Calculated properties

Task: estimate the HSE06-D3(BJ)//r2SCAN+rVV10 with a ωB97M-V cluster correction result for the etch step (*O)3SiF + H(g) → (*O)2SiHF + *O• (H• breaking the Si-O back bond, from the Si side) on α-cristobalite SiO2(101) with a surface F concentration of 4.9 × 10¹⁴ atoms/cm² (computational cell spanning 1.63 nm² in the surface plane) (remark: r2SCAN+rVV10 missed its lab check on barriers; a lower path may exist; semilocal DFT tends to lower or remove radicals' barriers; the saddle may be that of another motion).
Answer: activation barrier relative to the adsorbed reactants 1.91 eV, saddle-point energy relative to the separated-reactant asymptote 1.91 eV, reverse barrier height 0.02 eV and overall activation energy (maximum energy increase from any state to any subsequent state) 1.91 eV